[r²SCAN] gallium arsenide (GaAs) [F-43m, cubic], Bi_As substitutional defect at a 30° Shockley partial with Ga core, Burgers vector 1/6⟨112⟩, line along ⟨110⟩, glide plane (111), core structure: glide set, with its core atoms paired along the line, one defect per 16.0 Å of line (remark: this method missed its lab check in Si): segregation energy to the dislocation with EF at VBM + 0.18 eV, sign chosen so that positive means attraction = 0.36 eV, segregation energy to the dislocation with EF at VBM + 0.88 eV, sign chosen so that positive means attraction = 0.36 eV
[GGA-PBEsol] bare Ru(0001) surface, band of the C-O stretch of CO bonded to W (mixed with the C-O stretch of CO bonded to Ru; the lower in wavenumber of 2 such; one mode per cell) at the reacting site after the step W(CO)5* → W(CO)4* + CO* (earlier: W(CO)6 dissociates at its bond to CO), 1.0 nm² supercell (remark: not checked against measurements; the product may have lower forms): absolute IR intensity A per cell (E-field perpendicular to the surface) = 55 km/mol
[r²SCAN] non-crystalline Ga-Zn oxide of metal composition Ga:Zn = 1:5, O atom (bonded to 4 Zn; 3.93 Å from the defect) at interstitial H (charge +1; as a hydroxyl; nearest metals Zn at 2.4 Å, Ga at 2.5 Å, Zn at 2.6 Å, Ga at 2.6 Å and Zn at 2.8 Å) (remark: such values missed their lab check; a learned potential made the glass): ¹⁷O QCC (C_Q) = 1.82 MHz, quadrupole asymmetry parameter η = 0.65
[r2SCAN ΔSCF on HSE06 geometries] amorphous SiO2 on an amorphous InGaZnO4 substrate (structural model 2), Si atom (bonded to 1 F at 1.57 Å and 3 O at 1.61 to 1.64 Å; bonded to the added F; 5.8 Å into the amorphous SiO2 from the other interface) at an O vacancy with added 2 F (charge 0; 5.3 Å into the amorphous SiO2 from the interface) in a stack (remark: atoms' shifts narrowly missed their lab check; one small model of the interface; the frozen core made Si's shifts 12% too large in test molecules): Si 2p binding energy shift relative to the average inside the defect-free amorphous SiO2 = 0.38 eV
[r2SCAN-D4//ωB97X-D3(BJ)] homogeneous gas-phase protolytic reaction between AlHCl2 and H2 producing AlH2Cl and HCl: enthalpy of reaction at 298 K = 153.1 kJ mol⁻¹
[PBEsol on r2SCAN geometries] added La atom in a-Ta39Al14N47, atom relaxed after insertion at the largest voids, unweighted mean over sites (remark: not checked against measurements; a learned potential made the glass): insertion energy relative to bulk La = 0.05 eV
[r2SCAN+rVV10//rev-vdW-DF2] Si3H8(ads) → SiH3SiH2SiH2(ads) + H(ads) on Si-terminated CoSi2(111), acac-precovered at 3.4 nm⁻², 1.49 nm² cell, acac: acetylacetonate (remark: the same calculation in rev-vdW-DF2 missed its lab check on clean surfaces' barriers; the layer has a lower arrangement that the search missed): activation energy from the adsorbed reactant = 1.21 eV, transition-state energy relative to the gas-phase reactant = 0.87 eV
[r²SCAN] Mg substituting for Al at the Σ3 (111)[1-10] symmetric tilt grain boundary in IrAl with the CsCl structure, solute coverage of one atom per 0.62 nm² (remark: not checked against measurements): lowest segregation energy, referenced to a substitutional site in bulk IrAl (negative values favour segregation) = -0.08 eV